orthorhombic K2PtSe2 in #71, under +1.5% shear between [100] and [010] by r2SCAN meta-GGA -> average nearest-neighbor distance ⟨d_NN⟩ 2.831 Å, minimum distance from K to its nearest neighbors 3.344 Å, longest K bond length in the first coordination shell 4.292 Å
HfSn2S3Se3 in R3, on the lattice of TiSn2S3Se3 by r²SCAN+D3(BJ) -> average nearest-neighbor distance ⟨d_NN⟩ 2.572 Å, ⟨d_NN⟩ (Hf site, 3-fold coordination) 2.500 Å
orthorhombic GaMn4Si4Zn3 in #38, cell parameters taken from Mn4Zn3GaGe4 by r2SCAN meta-GGA -> average nearest-neighbor distance ⟨d_NN⟩ 2.507 Å, ⟨d_NN⟩ (Si site, 9-fold coordination) 2.612 Å
RbSnInBr4Cl2 in C2, -2.4% biaxial strain in the (001) plane, other dimensions held by r2SCAN meta-GGA -> average nearest-neighbor distance ⟨d_NN⟩ 2.706 Å, minimum distance from Rb to its nearest neighbors 3.194 Å, longest Rb bond length in the first coordination shell 3.412 Å